Computed values

HBr-covered GaAs(110) (4.4 HBr/nm², initially bare), removal of one surface atom as GaBr3(g), lateral cell area of 1.35 nm² | rev-vdW-DF2//r2SCAN+rVV10 (remark: not checked against measurements; an upper bound) | minimum removal energy over the sites sampled, any ligands coming from the surface 3.12 eV
HCl-adsorbed anatase TiO₂(001) (1.6 HCl/nm², initially bare), removal of one surface atom as H2O(g), lateral cell area of 1.28 nm² | rev-vdW-DF2//r2SCAN+rVV10 (remark: not checked against measurements; a rebuilt layer, which a real surface needn't reach; an upper bound; the starting surface has a lower form) | minimum removal energy over the sites sampled, any ligands coming from the surface 1.92 eV
hydroxylated monoclinic ZrO2(001), with 7.5 bridging OH per nm², after replacing 7.5 OH per nm² by F, removal of one surface atom as ZrF4(g), 1.07 nm² cell | rev-vdW-DF2//r2SCAN+rVV10 (remark: not checked against measurements; an upper bound) | minimum removal energy over the sites sampled, any ligands coming from the surface 5.38 eV
β-Si₃N₄(101̄0) surface bearing 4.5 NH₂ and 4.5 NH per nm², with 6.0 HCl per nm² adsorbed, removal of one surface atom as SiCl4(g), lateral cell area of 1.32 nm² | rev-vdW-DF2//r2SCAN+rVV10 (remark: not checked against measurements; an upper bound) | minimum removal energy over the sites sampled, any ligands coming from the surface 3.07 eV
initially clean Nb(110) after adsorption of 26.1 H atoms per nm², removal of one surface atom as Nb(g), lateral cell area of 0.92 nm² | RPBE//r2SCAN+rVV10 (remark: not checked against measurements; an upper bound) | minimum removal energy over the sites sampled, any ligands coming from the surface 7.96 eV
initially bare Ag(111), after adsorbing 13.9 H per nm², removal of one surface atom as AgH(g), 0.86 nm² cell | RPBE//r2SCAN+rVV10 (remark: not checked against measurements; an upper bound) | minimum removal energy over the sites sampled, any ligands coming from the surface 1.58 eV
Ge(111) terminated with 1 ML H (one per top Ge atom) and loaded with 4.8 HCl/nm², removal of one surface atom as GeCl2(g), lateral cell area of 1.25 nm² | r2SCAN+rVV10 (remark: not checked against measurements; a rebuilt layer, which a real surface needn't reach; an upper bound) | minimum removal energy over the sites sampled, any ligands coming from the surface 2.76 eV
Si₀.₅Ge₀.₅(100)-p(2×2) buckled dimers + 6.5 H/nm² (adsorbed on the bare surface), removal of one surface atom as SiH4(g), lateral cell area of 1.23 nm² | RPBE//r2SCAN+rVV10 (remark: not checked against measurements; an upper bound; one random arrangement of the alloy) | minimum removal energy over the sites sampled, any ligands coming from the surface 2.73 eV
F-terminated Si(111) (one F per top Si atom) with 10.4 F per nm² additionally adsorbed, removal of one surface atom as SiF3(g), lateral cell area of 1.15 nm² | RPBE//r2SCAN+rVV10 (remark: not checked against measurements; a rebuilt layer, which a real surface needn't reach; an upper bound) | minimum removal energy over the sites sampled, any ligands coming from the surface 1.41 eV
4H-SiC(112̄0) dosed from the pristine state to 0.9 adsorbed HBr per nm², removal of one surface atom as SiBr(g), lateral cell area of 1.07 nm² | r2SCAN+rVV10 (remark: not checked against measurements; an upper bound) | minimum removal energy over the sites sampled, any ligands coming from the surface 8.89 eV
diamond(111), with one H on each top C atom, after replacing 9.1 H per nm² by F, removal of one surface atom as CF2(g), lateral cell area of 0.88 nm² | RPBE//r2SCAN+rVV10 (remark: not checked against measurements; an upper bound) | minimum removal energy over the sites sampled, any ligands coming from the surface 7.18 eV
initially bare (100) surface of NbN after N→O exchange of 2.6 per nm², removal of one surface atom as NO(g), lateral cell area of 0.78 nm² | RPBE//r2SCAN+rVV10 (remark: not checked against measurements; a rebuilt layer, which a real surface needn't reach; an upper bound) | minimum removal energy over the sites sampled, any ligands coming from the surface 6.33 eV